Computed values

## ferroelectric o-phase (Pca21) ZrO₂ (001) layer between two grounded Ti-terminated TiN (111) contacts, 8 cation planes thick, rock-salt TiN strained to fit the film, abrupt single-domain model, polarization counted from cubic fluorite, with 1/2 O added for each outermost cation at its top interface, polarized toward the top interface, planes counted from the interface that the polarization points away from
r2SCAN+rVV10 results
remark: not checked against measurements
density of states at the Fermi level in cation plane 7: 0.066 per eV per cation
density of states at the Fermi level in cation plane 8: 0.19 per eV per cation

## m-ZrO₂, (Ta_{Zr} + La_{Zr}) complex, charge 0, atom: Ta with 7 O at 1.94 to 2.24 Å, part of the defect
r2SCAN ΔSCF results
remark: such values missed their lab check, which had only other elements; the frozen core may make Ta's shifts 10 to 20% too large
core-level Ta 4f binding-energy shift (relative to Ta on Zr's site at charge +1): -0.31 eV
initial-state part of the Ta 4f shift (relative to Ta on Zr's site at charge +1): -0.31 eV
final-state (screening) part of the Ta 4f shift (relative to Ta on Zr's site at charge +1): 0.00 eV

## As vacancy near the interface of Al₂O₃ on an As-terminated GaAs(001) surface, 6.5 Å into the GaAs from interface 1, the upper As-terminated (001) face of GaAs against Al2O3, at a site bonded to 4 Ga
HSE06 hybrid DFT results
remark: one site in one model; not converged with the cell's size; this method missed its lab check
transition level above valence band of GaAs (+1/-1): 0.70 eV
transition level below conduction band of GaAs (+1/-1): 0.55 eV
transition level above valence band of amorphous Al2O3 (+1/-1): 4.64 eV
transition level below conduction band of amorphous Al2O3 (+1/-1): 0.80 eV

## β-Si₃N₄(0001) with NH₂ and NH coverages of 6.0 and 6.0 nm⁻², band of the Hf-N stretch of NH2 bonded to Hf (one mode per cell) at the reacting site after the step N-Hf(NH2)(NMe2)2* + NH3 → N-Hf(NH2)2(NMe2)* + HNMe2 (earlier: Hf(NMe2)4 binds at N-H and loses NMe2 as HNMe2, then NH3 replaces the grafted group's NMe2 with NH2, releasing HNMe2), 1.5 nm² surface cell
r2SCAN+rVV10 results
remark: the product may have lower forms
mean length of the stretching bonds: 2.106 Å
Cartesian force constant between the bond's two atoms (along the bond): 12.9 eV/Å²

## vacancy-compensated Y-doped Pca2₁ HfO₂, Y on 6.25% of cation sites and vacancies on 1.56% of O sites, (001)-oriented film at +3% biaxial strain, single Hf₃₀Y₂O₆₃ special quasirandom structure, lowest unconstrained polarization-switching path found for 32 formula units
r2SCAN+rVV10 results
remark: not checked against measurements; the path passes a structure below both polar states; its saddle is one of uniform reversal
switching barrier: 18.5 meV per formula unit

## amorphous In-Ga mixed oxide with a molar In-to-Ga ratio of 1:5, O atom (neighbours Ga at 1.83 Å (which has 4 O), Ga at 1.92 Å (5 O), Ga at 2.05 Å (5 O)), pristine, quenched model 1, 1 eV broadening, energies calibrated against the measured ZnO peak
r2SCAN with a full core hole results
remark: such values missed their lab check; a learned potential made the glass
onset of the O K-edge absorption (where the cross-section reaches 0.25 Mb): 532.23 eV
centroid of the O K-edge absorption (over 528 to 548 eV): 538.78 eV
peak energy of the O K-edge absorption (1st of 2 peaks): 534.4 eV
peak energy of the O K-edge absorption (2nd of 2 peaks): 540.7 eV

## regular Si-O bond near the a-Hf₀.₅Zr₀.₅O₂/a-SiO₂ interface, 1.5 Å into the amorphous SiO2 from interface 1, total charge 0, reaction: Si-O + H2O → Si-OH + H-O
RPBE results
remark: one path at one site in one model; an end point may not be fully relaxed; may include a change elsewhere in the stack; not checked against measurements
reaction energy (final less initial state): 0.26 eV

## wurtzite ZnO in P63mc, Ru on Zn's site
DD-RSH-CAM results
highest stable charge: 3 e
lowest stable charge: 0.00 e

## the aqueous cleavage of the Si-H bond of SiH2(SiH3)-H (a cluster model of silicon) by NH2O⁻, 3 further explicit waters, etchant at 1 mol/L, associative path
ωB97M-V/SMD//B3LYP-D4 results
remark: this method missed its lab check; the change with temperature is unreliable
Gibbs energy barrier at 80 °C (largest rise from the reactants or any minimum reached first): 76.6 kJ/mol
log10 of the Eyring rate per bond in s⁻¹ (80 °C, 1 mol/L of etchant): 1.5

## wurtzite GaN in P63mc, Re on Ga's site, charge +1, spin 1/2, about Cs symmetry, nucleus: N with 1 Re at 1.93 Å and 3 Ga at 1.98 to 2.00 Å, 1.93 Å from the atom with the most spin, mean of 2 alike
r2SCAN on HSE06 geometries results
net spin on the atom (in its Voronoi cell): 0.054 electrons

## initially bare TiN(100) slab with O in place of N at 11.2 per nm², recoil ejection of Ti from the surface, primary knock-on atom Ti, 0.88 Å deeper than the outermost atom, 5 Ti–O bonds to the slab, directed along the normal toward vacuum, 0.71 nm² cell, 0 K
r2SCAN molecular dynamics results
remark: not checked against measurements; the free atom's calculated spin isn't the real one's
outward kinetic energy left to the Ti once it has escaped (estimated after a recoil of 5.955 eV): 0.06 eV
outward kinetic energy left to the Ti once it has escaped (estimated after a recoil of 8.722 eV): 2.91 eV

## gas-phase TaBr₅ + GeH₄ ligand-exchange product complex before dissociation into TaHBr₄ and GeH₃Br, S = 0
ωB97X-D3(BJ) results
Ta-Br distance (bond that the reaction breaks): 2.86 Å
Ta-Br Mayer bond order (bond that the reaction breaks): 0.40
Ge-H distance (bond that the reaction breaks): 2.62 Å
Ge-H Mayer bond order (bond that the reaction breaks): 0.03
Ta-H distance (bond that the reaction forms): 1.74 Å
Ta-H Mayer bond order (bond that the reaction forms): 0.90

## InP, K_{In}, K relaxes away from the ideal site, net defect charge -2, phonon scattering by carriers not included
PBEsol (partly with r2SCAN force constants) + T-matrix and Boltzmann transport results
remark: the same calculation in r2SCAN missed its lab check on dopants that give free carriers; the defect's scattering is probably a little low
lattice thermal conductivity at 300 K (1e17 defects/cm³): 50.2 W/(m K)
lattice thermal conductivity at 300 K (1e18 defects/cm³): 44.1 W/(m K)
lattice thermal conductivity at 300 K (1e19 defects/cm³): 28.1 W/(m K)
lattice thermal conductivity at 300 K (1e20 defects/cm³): 13.0 W/(m K)
lattice thermal conductivity at 300 K (1e21 defects/cm³): 4.89 W/(m K)

## gaseous B(CH3)(NH2)2
ωB97X-D3(BJ) results
dipole moment: 0.99 D

## bare rutile GeO₂(110), ordered monolayer of the amine C10H6F17N (R-NH2 → RNH2*, R = 1H,1H,2H,2H-perfluorodecyl), areal density 2.24 nm⁻², 2-molecule supercell
rev-vdW-DF2 results
remark: sensitive to the slab's thickness
number of gauche bonds in the tails: 0 per cell
mean number of bonds to the surface: 1 per molecule
mean bond length from the molecule's N to the surface's Ge: 2.10 Å

## Co in P63/mmc, in shear on (11-22) along [11-2-3], other stresses relaxed
RPBE results
true shear stress (at 1.4% shear strain): 1.55 GPa
true shear stress (at 3.5% shear strain): 3.83 GPa
true shear stress (at 7% shear strain): 6.99 GPa
true shear stress (at 8.8% shear strain): 7.78 GPa
true shear stress (at 9.4% shear strain): 7.84 GPa
true shear stress (at 10.5% shear strain): 7.67 GPa

## gaseous CoHBr(CO)2(NO)
r2SCAN-D4//ωB97X-D3(BJ) results
remark: spin-contaminated
energy of the triplet relative to the singlet: 89.4 kJ/mol

## cubic Si in Fd3̄m, Fe interstitial at the vacancy-type Frank partial, Burgers vector 1/3⟨111⟩, line along ⟨110⟩, fault plane (111), core structure: 5/7 ring, with every atom fourfold, one defect per 15.4 Å of line
r2SCAN meta-GGA results
remark: not checked against measurements
transition level above the bulk valence band (+1/0, in the bulk): 0.15 eV

## amorphous Ga₂O₃, O atom (bonded to 3 Ga; 3.48 Å from the defect) at interstitial H (charge -1; as H on metal; nearest metals Ga at 1.5 Å, Ga at 2.2 Å, Ga at 2.7 Å, Ga at 2.8 Å and Ga at 2.9 Å)
r2SCAN meta-GGA results
remark: not checked against measurements; a learned potential made the glass; usually not the lowest form at this charge; without the cell's charged background, about 0.2 eV higher per unit of positive charge; with the core hole its sign may differ
initial-state O 1s binding-energy shift (relative to its element's mean in the defect-free film): -0.33 eV
initial-state O 1s binding-energy shift (relative to the same atom without the defect): -0.31 eV

## LiF (100), ligand transfer F* + AlCl3 → Cl* + AlFCl2, which hands Cl to a top Li atom (originally bonded to 5 F), 1.18 nm² supercell
r2SCAN+rVV10 results
Cl-Li distance at the transition state (a bond that the reaction forms): 2.48 Å
Al-F distance at the transition state (a bond that the reaction forms): 1.80 Å
Al-Cl distance at the transition state (a bond that the reaction breaks): 2.44 Å
F-Li distance at the transition state (a bond that the reaction breaks): 3.29 Å
lower bound on the transition state's imaginary frequency: 47 cm-1

## surface reaction SiH₃CH₃_ad → SiH₂CH₃_ad + H_ad on Si-terminated MoSi₂(112) (tetragonal phase) in the presence of 16.9 coadsorbed F per nm², supercell area of 1.24 nm²
RPBE//rev-vdW-DF2 results
remark: the layer has a lower arrangement that the search missed; the surface itself rearranges; the layer rearranges into a higher form than its reference, and a lower one may exist; may include a further rebuilding of the surface; only an estimate, as no saddle converged; it binds differently on the clean surface
energy of the transition state less that on the clean surface, both relative to the gas: 1.50 eV

## F-terminated monoclinic HfO₂(001) (7.6 bridging F/nm²), surface Hf atom (bonded to 4 O, 2 F and H, and to B of the adsorbate; 1.0 Å below the adsorbate-free surface's top heavy atom) beside reacted B2H6 (rearranged), at a coverage of 0.95/nm²
r2SCAN ΔSCF on r2SCAN+rVV10 geometries results
remark: its lab check passed, but had no case like this; one of several forms of this termination; the surface is metastable, as it has a lower form; its calibration, in a metal, may not carry over; other products may be lower; less sure for a transition metal in a compound
core-level Hf 4f7/2 binding energy (from the vacuum level of the adsorbate-free surface, calibrated to one measured line): 23.07 eV

## MoS₂, S PKA, 2H phase, Mo coordination 3, 150 atoms, 0 K, r2SCAN+rVV10 a and c, Miller-Bravais recoil direction [-0.18 -0.82 1 0.12], 50° from the nearest bond, impact parameter 0.8 Å relative to the Mo atom 3.9 Å ahead
r2SCAN molecular dynamics results
remark: not checked against measurements
energy stored in the relaxed damage (after a recoil of 24.8 eV): 6.01 eV

## gas-phase ion-pair formation e⁻ + MgPhCl → MgCl⁻ + Ph⁺ + e⁻
CCSD(T)//ωB97X-D3(BJ) results
remark: not checked against measurements
thermochemical threshold energy at 0 K: 9.82 eV

## reaction SiHCl3* → SiCl3* + H* on Si-terminated PtSi(011) (axes b < a < c) precovered with 3.8 CH3 per nm², supercell area of 1.58 nm²
rev-vdW-DF2 results
Si-H distance in the transition state (breaking bond): 1.54 Å
magnitude of the transition state's imaginary frequency (rigid slab): 78 cm-1
net Bader charge on the adsorbate in the transition state: -0.26 e
zero-point correction to the forward barrier: -0.05 eV

## bare Ir(111), band of the antisymmetric C-H stretch of CH2 bonded to two C (2 modes per cell) at the reacting site after the step Ru(EtCp)2 → C14H17Ru* + H* (Ru(EtCp)2 dissociates at a C-H bond of an ethyl's CH3), 1.0 nm² cell
r2SCAN+rVV10 results
remark: not checked against measurements; the product may have lower forms
infrared intensity (per cell, field normal to the surface): 3.4 km/mol

## amorphous In-Ga-Zn-O (In:Ga:Zn = 2:3:1), Ga atom (neighbours O at 1.87, 1.88 and 1.93 Å; H at 1.53 Å; nearest metal Ga at 3.02 Å; 1.53 Å from the defect) at an O vacancy with one H 3.0 Å away (charge -1; as H on metal; the missing O was bonded to 2 Ga and 1 Zn; the metals nearest to the vacant site are Zn at 1.8 Å, In at 2.0 Å, In at 2.5 Å, Ga at 3.3 Å and Ga at 3.5 Å)
r2SCAN meta-GGA results
remark: such values missed their lab check; a learned potential made the glass; metals trap two of the electrons, and in HSE06 such forms are almost never as stable as charge +1; includes a lasting rearrangement of the glass
quadrupole coupling C_Q of ⁷¹Ga: -28.8 MHz
field-gradient asymmetry η: 0.64

## interstitial H near the interface of nitrided SiO2 on Si(110), 5.1 Å inside a-SiO₂ from interface 2, coordinated by 1 O (q = +1) or 1 Si (q = -1)
HISS results
remark: one site in one model; its depth differs with its charge; the same calculation in HSE06 missed its lab check
effective correlation energy U (charge 0): -1.77 eV

## rock salt-type AlN:In,Y (12.5% In, 12.5% Y, relative to all cations), cell and ions relaxed to zero stress, single Al₃₆In₆Y₆N₄₈ SQS cell
r2SCAN+rVV10 results
volume per cation site: 19.43 Å³

## a-InGaZnO₄, reaction Zn-O + CH3OH → Zn-OCH3 + H-O of one molecule with one Zn-O bond, attack on Zn in one ZnO4 unit, breaking a representative 1.95 Å bond to O with 2 Zn and 2 In neighbors at 93°, 93° and 127° to that bond
r2SCAN+rVV10 results
remark: a learned potential made the glass; other bonds change too; the molecule falls apart with no barrier; the attacked bond doesn't fully break; includes a lasting rearrangement of the glass
zero-point correction to the reaction energy (from the free gas and the empty glass): 0.11 eV

## single W atom adsorbed on a pseudomorphic Ir bilayer on Ru(0001)
transition-state theory on r2SCAN+rVV10 results
remark: not checked against measurements; the program warned about an electronic state; the added element's arrangement is assumed
rate per path of hopping in the easiest direction (25 °C): 6.4 s⁻¹
rate per path of hopping in the easiest direction (100 °C): 1400 s⁻¹
rate per path of hopping in the easiest direction (250 °C): 680000 s⁻¹
rate per path of hopping in the easiest direction (400 °C): 2.1e+07 s⁻¹

## Ge(100)-(2×1):H with one H on each dimer atom, etch step (*Ge)2GeBr2 + Br(g) → (*Ge)GeBr3 + *Ge• (Br• breaking the Ge-Ge back bond; once the site has reacted with 1 HBr), 1.28 nm² supercell
HSE06-D3(BJ)//r2SCAN+rVV10 results
remark: not checked against measurements; its electronic state is in doubt; the radical is already chemically bound; without the halogen atom's spin-orbit coupling
adsorption energy before reaction (negative if bound): -0.92 eV